compound  symmetry  case  functional  remark  result
a-InGaZnO (In:Ga:Zn = 2:1:1)  -  O atom (neighbours Ga at 1.90 Å (which has 4 O), In at 2.12 Å (5 O), In at 2.29 Å (6 O), In at 2.32 Å (5 O)), undefected host, quenched structure no. 5, broadening width 1 eV, energies corrected to reproduce the experimental peak in ZnO  LAK with a full core hole on r2SCAN geometries  such values missed their lab check; a learned potential made the glass  rising-edge energy at 0.25 Mb in the O K-edge absorption spectrum 532.21 eV; centroid energy of the O K-edge absorption spectrum between 528 and 548 eV 538.27 eV; O K-edge XAS peak position (1st of 3 peaks) 533.6 eV; energy position of oxygen K-edge XANES peak 2 of 3 534.8 eV; position of the 3rd of 3 oxygen K-edge X-ray absorption peaks 538.5 eV
silver  No. 225  freestanding 0.71-nm-thick (111)-oriented thin film, slab of 3 atomic layers, ordered F adlayer (6.9 atoms/nm²) on the top surface, 300 K, transport along [10-1]  RPBE on rescaled r2SCAN geometries  not checked against measurements  ballistic-limit G/W 5.28 G₀/nm; Sharvin conductance per unit cross section G<sub>Sh</sub>/A 0.561 ×10¹⁵ S/m²; specific ballistic conductance (G/A) divided by its bulk value 0.648; fraction of bulk conductivity at the same constant scattering time 0.489; ballistic conductance normalized to the clean-film value in the same crystallographic direction 0.619
reactant complex of the gas-phase reaction CoCp(CO)2 + Si(OH)(OSiH3)3 → Co(OH)(CO)2 + Si(OSiH3)3(cyclo[CHCHCHCHCH])  -  singlet; second reactant: a molecular model of a lone silanol; surface modeled: silica  ωB97X-D3(BJ)  -  cobalt–carbon distance for the bond that the reaction cleaves 2.05 angstrom; Mayer bond index of the Co-C bond that the reaction cleaves 2.18; silicon–oxygen distance for the bond that the reaction cleaves 1.62 angstrom; Mayer bond index of the Si-O bond that the reaction cleaves 1.35; d(Co–O) for the bond formed by the reaction 3.34 angstrom; Co-O MBO (bond formed on reaction) 0.00
amorphous SiO<sub>2</sub> surface with Si-CH<sub>3</sub> species at an areal density of 4.1 nm⁻²  -  N atom (bonded to O and Si of the surface) of adsorbed atomic N, surface concentration Γ = 0.69 nm⁻²  r2SCAN+rVV10  one small patch, and a learned potential made the glass; at best metastable, as a reacted form is lower; a bond of the surface opens  length of the N-O bond to the substrate 1.39 angstrom; length of the N-Si bond to the substrate 1.80 angstrom; height h above the top non-H atom of the adsorbate-free slab -1.0 angstrom
clean rutile SnO<sub>2</sub>(110) slab  -  ordered monolayer of the phosphonic acid C11H26NO3P (R-PO(OH)2 → RPO3H* + H*, R = 11-aminoundecyl, H* on a surface anion), Γ = 2.33 molecules nm⁻², 1/cell  r2SCAN+rVV10 on rev-vdW-DF2 geometries  this kind of calculation missed its lab check; sensitive to the slab's thickness; such changes were mostly too negative; protons moved, so the layer isn't quite the equation's product; may be far off, as the layer closes the slab's gap  WF shift vs. uncoated substrate (flat-band vacuum-level step) -1.11 eV
reaction Ir(MeCp)(cod)* → Ir(cyclo[CCH2CH2CHCHCH2CH2CH])(MeCp)* + H* on Ir(211) precovered with 1.1 (MeCp) per nm²  -  1.82 nm² cell, cod: 1,5-cyclooctadiene  harmonic transition-state theory on r2SCAN+rVV10//rev-vdW-DF2  the same calculation in rev-vdW-DF2 missed its lab check on clean surfaces' barriers; may be too fast, as any rise to the separated fragments isn't counted  log10(reaction probability per collision from the gas) at 300 °C, site blocking by the layer ignored 0.0
NiSi2  Fm-3m  dissolved Ag, rich limits set by the pure elements or spontaneous vacancies, ignoring other compounds  r²SCAN  not checked against measurements  Ni-rich equilibrium activation enthalpy of interstitial diffusion, with its most stable site as the zero of energy 5.61 eV; Si-rich equilibrium activation enthalpy of interstitial diffusion, with its most stable site as the zero of energy 5.44 eV
aluminum nitride  -  N vacancy next to Al-site B (V<sub>N</sub>–B<sub>Al</sub>), charge 0, spin 1/2, about Cs symmetry, nucleus: Al with 4 N at 1.88 to 1.94 Å, 3.01 Å from the atom with the most spin  DD-PBE0 on HSE06 geometries  the isotropic part lacks core polarization  isotropic component of the aluminum-27 hyperfine interaction 15.9 MHz; ²⁷Al dipolar hyperfine coupling b (A<sub>∥</sub> = a<sub>iso</sub> + 2b) 0.91 MHz
single Sc atom on free-standing ML 1T-PtSe<sub>2</sub> with a top-bottom Se vacancy pair at the shortest possible separation  -  adatom at its adsorption site, supercell with 46 sheet atoms  HSE06+rVV10 on r2SCAN+rVV10 geometries  -  HOMO energy referenced to vacuum at the atom-bearing face -5.43 eV; lowest unoccupied level relative to vacuum on the atom side -4.96 eV
wurtzite GaN  P63mc  O on N's site next to interstitial H, net spin 1 μB at charge +1 and 0 μB at charge 0, in a metastable form at charge 0  DD-r2SCAN  one charge is never the lowest (negative U); the pair isn't bound at some charges; such values missed their lab check  Franck–Condon energy E<sub>FC</sub> in final charge state +1, from the ground-state geometry of initial charge state 0 1.02 eV; Huang–Rhys factor for lattice relaxation after the charge-state change 0 → +1, evaluated in charge state +1 23; effective harmonic phonon energy of the q = +1 potential energy curve in the +1/0 configuration coordinate diagram 40 meV; Franck–Condon energy E<sub>FC</sub> in final charge state 0, from the ground-state geometry of initial charge state +1 0.64 eV; Huang–Rhys factor for lattice relaxation after the charge-state change +1 → 0, evaluated in charge state 0 17; effective harmonic phonon energy of the q = 0 potential energy curve in the +1/0 configuration coordinate diagram 32 meV
rhombohedral LaAlO3  R-3c  Hf on Al's site next to a vacancy of O, charge +1, atom: Al with 5 O at 1.90 to 1.91 Å, 1.9 Å from the defect  r2SCAN ΔSCF  such values missed their lab check, which had only other elements  Al 2p binding energy shift with respect to the pristine bulk -0.28 eV; initial-state term of ΔE<sub>B</sub>(Al 2p) (defective minus perfect crystal) 0.17 eV; screening contribution to the Al 2p binding-energy shift with respect to the pristine crystal -0.45 eV
magnesium oxide  -  Mg-site Hg (Hg<sub>Mg</sub>), spin-1/2 center with net charge -1 and approximately cubic (O<sub>h</sub>) symmetry  r2SCAN on HSE06 geometries  -  sum of Hg atomic spin populations 0.32 electrons; sum of Mg atomic spin populations 0.12 electrons; sum of O atomic spin populations 0.57 electrons
amorphous In-Zn oxide (In:Zn = 2:1)  -  In atom (bonded to 5 O; to 6 O without the defect; 2.98 Å from the defect) at interstitial H (charge -1; as H on metal; nearest metals In at 1.8 Å, In at 1.9 Å, Zn at 2.9 Å, In at 3.0 Å and In at 3.2 Å)  HSE06 on r2SCAN geometries  such values missed their lab check, which had only other elements; a learned potential made the glass; usually not the lowest form at this charge  ¹¹⁵In nuclear quadrupole coupling constant (C_Q) -159 MHz
monoclinic zirconia  No. 14  Zr-site Ti next to Zr-site Si (Ti<sub>Zr</sub>–Si<sub>Zr</sub>), charge +1, spin 1/2, about C1 symmetry, nucleus: Si with 4 O at 1.64 to 1.68 Å, part of the defect, 2.83 Å from the atom with the most spin  HSE06  a lower, rearranged state exists; the isotropic part lacks core polarization  Si-29 contact hyperfine constant 19.4 MHz; axial component b of the ²⁹Si hyperfine tensor (A∥ = a + 2b) 0.68 MHz
tetragonal SrTiO3  I4/mcm  Re on Ti's site, net spin 2 μB at charge +1 and 3 μB at charge 0  HISS  depends on the cell's size; may include a distortion of the host itself  offset ΔQ of the potential energy curve minima for charge states +1 and 0 1.57 amu^½ Å; maximum atomic displacement between charge states +1 and 0 0.09 angstrom
Ru(0001)-(2×2) with 0.25 ML of O in hcp sites  -  C atom (bonded to 2 H and 2 C) of intact adsorbed CpH, surface concentration Γ = 0.99 nm⁻²  r2SCAN on r2SCAN+rVV10 geometries  a bond of the surface opens  ground-state QTAIM charge of C -0.01 e; final-state Bader charge of C, including the core-hole charge -1.06 e; gain in QTAIM electron population of the adsorbate due to the core hole (exaggerates the charge transfer) 0.62